Computed values

a substitutional fluorine impurity (F_O) in amorphous InGaZnO4 (at an O site originally bonded to Ga at 1.85 Å, Zn at 2.05 Å, In at 2.16 Å, In at 2.55 Å) was studied in HSE06 (relaxed in HSE06) (remark: a learned potential made the glass; not checked against measurements; one site in one model), where its transition level ε(1-/1+) measured down from the CBM equals -0.65 eV.

The reaction Si-H* + HfI4 → Si-HfI3* + HI (ligand exchange on a hydrogen-ended surface) on H-passivated Si(100)-(2×1), each dimer atom bonded to one H (1.18 nm² cell) was studied in HSE06-D3(BJ)//r2SCAN+rVV10 (remark: not checked against measurements), where its ΔE‡ (from the adsorbed state) equals 1.49 eV, its relative energy of the transition state (zero = separated reactants) equals 0.65 eV, its backward barrier from the adsorbed products equals 0.32 eV and its max(E_j − E_i) over all states i and later states j of the reaction path, including the desorbed state equals 1.70 eV.

Within RPBE//rev-vdW-DF2, CH3CH(CH2)CH3 adsorbed on Al/Ni-terminated NiAl(110) (0.94 nm² cell) (remark: not checked against measurements; at best metastable in rev-vdW-DF2; a forced packing, past saturation) is found to have a ΔE_f per adsorbate at 8.5 nm^-2 vs. CH4(g) and H2(g), mean of 7.97 eV.

wurtzite ZnO with 2.08% uncompensated vacancies on the oxygen sublattice (stress-free, Zn48O47 cell) was studied in DFT (LDA) (remark: the same calculation in r2SCAN+rVV10 missed its lab check), where its high-frequency dielectric constant perpendicular to the c axis equals 4.92 and its ion-clamped dielectric constant parallel to c equals 5.02.

Within r2SCAN on r2SCAN+rVV10 geometries, a C atom (bonded to 3 H and Si; one of 2 alike) of intact adsorbed SiMe2(NMe2)2 on bare TiN(100) (coverage 0.86 per nm²) is found to have a ground-state QTAIM charge of C of -0.75 e.

rutile-type TiO2 ((110) film strained 50% of the way to the lattice of WO2, space group Imma, the ideal rutile cell's axes a ≤ b, single domain at 0 K and fixed strain) was studied in DFT-PBEsol (remark: the same calculation in r2SCAN+rVV10 missed its lab check; undoped rutile TiO2 comes out much too soft), where its smallest principal static dielectric constant ε_s,min equals 72.4, its second-largest eigenvalue of the total (electronic + ionic) dielectric tensor equals 111 and its largest principal zero-frequency dielectric constant equals 178.

Within DFT-r2SCAN, Zn on Si's site in α-quartz SiO2 (space group P3221) (in its lowest form at each charge) (remark: not checked against measurements) is found to have a lowest eigenvalue of the elastic dipole tensor in charge state -2, with the Fermi level at the VBM (positive for lattice expansion) of 0.4 eV, a P_2 (principal elastic dipole components ordered P_1 ≤ P_2 ≤ P_3, positive = expansive), q = -2, E_F = E_VBM of 0.8 eV and a P_1 in the -2 charge state for E_F = E_v (elastic dipole principal values ordered P_1 ≥ P_2 ≥ P_3, positive for dilatation of the crystal) of 6.6 eV.

Within rev-vdW-DF2, antiparallel bilayer PtS2 sliding from AbC AcB to AbC BaC stacking (at -4% biaxial strain, sites lettered from the bottom, anions in capitals) (remark: not checked against measurements; sensitive to the choice of valence shells) is found to have an E_DW (shear wall, FK model) of 0.780 eV/nm, an E_DW (tensile wall, FK model) of 1.373 eV/nm and a domain wall width w_tensile (FK model) of 5.42 nm.

The Ti_Cu-O_i pair in copper (Cu) (space group Fm-3m) (108-site supercell, 1.81 Å apart, sharing 3 host neighbours, O beside 3 Cu) was studied in DFT-r2SCAN, where its nearest O–Cu separation equals 1.86 Å.

Within r2SCAN-D4//ωB97X-D3(BJ), the gas-phase dissociative ionization e⁻ + Si(OH)3(OMe) → Si(OH)3⁺ + OCH3 + 2 e⁻ (remark: not checked against measurements) is found to have a 0 K thermochemical threshold energy of 11.79 eV.

Within DFT-PBEsol, Sc-doped rutile TiO2 with 2 Sc replacing Ti and 1 O vacancy per 8 formula units (lowest arrangement found, (110) film clamped to the lattice of IrO2, space group Imm2, the ideal rutile cell's axes a ≤ b, single domain at 0 K and fixed strain) (remark: the same calculation in r2SCAN+rVV10 missed its lab check; for one orientation of the dopants; undoped rutile TiO2 comes out much too soft) is found to have a large-signal ε_r (E ⊥ film plane, ±1 MV/cm) of 19.0, an out-of-plane induced polarization at 1 MV/cm (stiffer sense) of 1.57 μC/cm² and a dielectric energy storage density under 1 MV/cm perpendicular to the film for the stiffer field sign of 0.78 J/cm³.

Within DFT-r2SCAN, migration of the F interstitial in AlIr (space group Pm-3m) (at the highest saddle for diffusion in three dimensions, F next to 3 Al and 2 Ir) (remark: the real crystal is probably full of vacancies, unlike this ideal one; rough, from a coarse k-mesh) is found to have a relaxation volume ΔV_rel of 14.9 Å^3.

the (010) 180° domain wall in orthorhombic Pca21 HfO2 (with the tetragonal pattern kept and the polar layers shifted by half a cell, strained across the polar axis by +3% along a and 0% along b) was studied in r2SCAN+rVV10 (remark: not checked against measurements), where its σ_DW equals 302.8 mJ/m², its coherent domain-wall motion barrier per step, with O kept in its cation tetrahedron equals 35.0 mJ/m², its polarization jump across the domain wall, O kept within its cation tetrahedron equals 94.1 μC/cm² and its normal expansion at the domain wall, δ_⊥ equals 14 pm.

an isolated pair of neutral N and Xe atoms (lowest electronic state found) was studied in scalar-relativistic r2SCAN, where its ε_HOMO(R = 0.5 Å) equals -3.08 eV, its ε_HOMO(R = 0.6 Å) equals -2.75 eV, its ε_HOMO(R = 0.7 Å) equals -2.56 eV, its ε_HOMO(R = 0.8 Å) equals -4.22 eV, its ε_HOMO(R = 0.9 Å) equals -4.82 eV and its ε_HOMO(R = 1 Å) equals -4.60 eV.

an isolated pair of neutral Al and Cu atoms (lowest electronic state found, relative to the separate atoms) was studied in scalar-relativistic Hartree-Fock (remark: not checked against measurements), where its interaction energy ΔE_int at 0.5 Å equals 743.3 eV, its interaction energy ΔE_int at 0.6 Å equals 429.5 eV, its interaction energy ΔE_int at 0.7 Å equals 258.7 eV, its interaction energy ΔE_int at 0.8 Å equals 152.2 eV, its interaction energy ΔE_int at 0.9 Å equals 90.72 eV and its interaction energy ΔE_int at 1 Å equals 55.32 eV.

gaseous CFBrI (name: bromofluoroiodomethyl radical) was studied in ωB97M-V without VV10//ωB97X-D3(BJ), where its electric dipole moment equals 0.74 D.

One He atom in HfSiO4 in the amorphous state (at one cell's bottleneck, in a ring of 3 Hf, 2 Si and 5 O atoms, centred 2.01 Å from the nearest atom of the undisturbed glass, closest contact He to O 2.28 Å) was studied in r2SCAN on r2SCAN+rVV10 geometries (remark: not checked against measurements; a learned potential made the glass), where its activation energy for permeation, from the gas phase to the top of the easiest path through the glass equals 0.53 eV and its migration barrier from the lowest-energy site to the highest saddle point on the most favorable path through the glass equals 0.51 eV.

Within PBEsol ΔSCF on r2SCAN+rVV10 geometries, a Si atom (bonded to N and 3 C) of intact adsorbed trimethyl(pyrrolidino)silane on Ru(0001) (clean surface) (coverage 0.99 per nm²) (remark: not checked against measurements; the hole is probably overscreened in this small cell) is found to have a core-level Si 2p3/2 binding-energy shift (relative to Si bonded to N and 3 C in gaseous SiMe3(NC4H8), after adding the adsorbate-free surface's work function) of 0.43 eV.

Within PBE0-D3(BJ)//ωB97X-D3(BJ), the gas-phase ion-pair formation e⁻ + Nb(NtBu)Cl2 → Nb(NtBu)Cl⁺ + Cl⁻ + e⁻ (remark: not checked against measurements) is found to have a 0 K thermochemical threshold energy of 8.17 eV.

Within PBE0-D3(BJ) on r2SCAN+rVV10 geometries, one He atom in Si36F8O68 model of FSG (SiOF) containing 7 atom % F (at one cell's bottleneck, in a ring of 9 Si and 9 O atoms, centred 1.73 Å from the nearest atom of the undisturbed glass, closest contact He to F 2.23 Å) (remark: not checked against measurements; the glass is a bond-switching model) is found to have an activation energy for permeation, from the gas phase to the top of the easiest path through the glass of 0.28 eV and a migration barrier from the lowest-energy site to the highest saddle point on the most favorable path through the glass of 0.33 eV.

The reaction Hf(NEtMe)4 → Hf(NEtMe)3* + NEtMe* (with further changes of bonds; Hf(NEtMe)4 = tetrakis(ethylmethylamido)hafnium) on hydroxylated monoclinic ZrO2(-111), with 4.5 bridging OH per nm² (1.33 nm² cell) was studied in optB88-vdW//r2SCAN+rVV10 (remark: not checked against measurements; other bonds change too), where its annealed-surface reaction energy, separated reactants to adsorbed products equals -4.38 eV.

Within DD-PBE0 on HSE06 geometries, a P dopant on a Si site in β-silicon nitride (charge -2, spin 1/2, about C1 symmetry, nucleus: Si with 4 N at 1.72 to 1.75 Å, 2.89 Å from the atom with the most spin, mean of 2 alike) (remark: this charge is never the stable one) is found to have a spin density integrated over the atom's Voronoi cell of 0.012 electrons.

an isolated pair of neutral Co and Ba atoms (lowest electronic state found, head-on collision, by centre-of-mass energy) was studied in scalar-relativistic LDA (remark: not checked against measurements), where its distance of closest approach at 1000 eV equals 0.627 Å and its distance of closest approach at 3000 eV equals 0.4514 Å.

The a+c mixed-character threading dislocation in gallium nitride (GaN) (space group P63mc) (Burgers vector 1/3⟨11-23⟩, line along [0001], glide plane (1-100), lowest core structure found, dipole array with cores 17 Å apart) was studied in DFT-r2SCAN (remark: not checked against measurements; a split core, whose energy depends on the cell; the lowest core is split in two, so its energy depends on the cell), where its core energy for a core radius of one Burgers vector equals 2.276 eV/Å and its dislocation line energy (core + elastic) equals 3.749 eV/Å.

Within HSE06+rVV10 on r2SCAN+rVV10 geometries, single Na atom on free-standing monolayer 1H-WSe2 with a single W vacancy (where it lands from above, in a periodic sheet of 80 atoms) is found to have a HOMO energy relative to the vacuum level on the atom's side of -4.67 eV and an absolute LUMO level on the vacuum scale, atom side of -3.97 eV.

Within transition-state theory on r2SCAN+rVV10, the reaction [C2H5O]* + Ru(EtCp)2 → EtCp* + [C2H5O]Ru(EtCp) (Ru(EtCp)2 = bis(ethylcyclopentadienyl)ruthenium) at a full inhibitor layer of ethanol (bound by EtOH → C2H5O* + ½ H2; 5.9 per nm²), less one molecule per cell, on bare Mo(110) slab (1.54 nm² cell, gas at 10 Pa) (remark: not checked against measurements; a lower path may exist; from a constrained structure, not a true saddle; the final products' energy is unknown; the reference layer relaxed to a lower form; with estimated vibrations) is found to have a log10(net TOF / s⁻¹) at 150 °C, without competing reactions of -43.6, a log10(net TOF / s⁻¹) at 250 °C, without competing reactions of -35.5 and a log10(net TOF / s⁻¹) at 350 °C, without competing reactions of -30.0.

Within B2GP-PLYP-D3(BJ)//ωB97X-D3(BJ), cleavage of the CHBr–Br bond in gas-phase CHBr2 (remark: not checked against measurements; a ground state's spin is unsure) is found to have a BDE at 0 K of 3.04 eV.

the gas-phase dissociative ionization e⁻ + Mo(CO)4(PMe3) → Mo(CO)4 + PMe3⁺ + 2 e⁻ was studied in ωB97M-V//ωB97X-D3(BJ) (remark: not checked against measurements), where its 0 K thermochemical threshold energy equals 9.59 eV.

Within r2SCAN+rVV10, anatase TiO2 co-doped with 1 Sr and 2 Ta on Ti sites per 8 formula units (lowest arrangement found, stress-free, space group P1) (remark: not checked against measurements) is found to have a smallest of the lattice parameters a, b and c of 3.778 Å, a second-longest unit-cell edge of 3.810 Å, a largest lattice constant of 10.566 Å, a volume per formula unit of 38.00 Å^3 and a largest deviation of an atom from its ideal position of 0.84 Å.

Within HSE06 on r2SCAN geometries, an O atom (bonded to 1 In, 1 Ga and 1 Zn at 1.86 to 2.18 Å) in amorphous multicomponent oxide with In, Ga and Zn cations in a mole ratio of 2:1:1 (defect-free, quenched sample 1) (remark: such values missed their lab check; a learned potential made the glass) is found to have a NQCC C_Q for ¹⁷O of 4.86 MHz.

Within HSE06 on r2SCAN geometries, a Ga atom (bonded to 4 O; 3.84 Å from the defect) at interstitial H (charge +1; as a hydroxyl; nearest metals Ga at 2.3 Å, Ga at 2.6 Å, Ga at 2.7 Å, Ga at 2.8 Å and Ga at 2.9 Å) in Ga2O3 in the amorphous state (remark: such values missed their lab check; a learned potential made the glass; includes a lasting rearrangement of the glass) is found to have a C_Q(⁷¹Ga) of -21.9 MHz.

Within PBEsol (partly with r2SCAN force constants) + T-matrix, H on N's site in wurtzite AlN (space group P63mc) (charge +2) (remark: not checked against measurements; the defect's scattering is probably a little low; a weak resonance can come from the cell's size) is found to have a phonon frequency at the scattering resonance of 3.9 THz.